{"compound": "TaNbIn", "space_group": "I4mm", "system": "neutral Nb-on-Ta antisite, 27-atom cell, from the pure elements", "method": "GGA-PBEsol", "E_f [eV]": -0.2}